{"compound": "Ga4Sn3Pb", "space_group": "I-42m", "system": "under 1.5 GPa", "method": "LAK", "average DOS within approximately ±0.2 eV of the Fermi level [states/eV per atom]": 0.435}
{"compound": "Rb2PbCdCl6", "space_group": "P4/mmm", "system": "under 3 GPa", "method": "PBE", "computed energy gap [eV]": 0.69}
{"compound": "Ga3AsBi2", "space_group": "Imm2", "system": "on the lattice of Ga3AsSb2", "method": "PBEsol", "average distance from each atom to its closest neighbor [Å]": 2.498, "average distance from the Bi site to its 4 nearest neighbors [Å]": 2.663}
{"compound": "NaLi4VO4", "space_group": "Pmmn", "method": "PBE+U", "average volume per atom [Å^3/atom]": 11.4}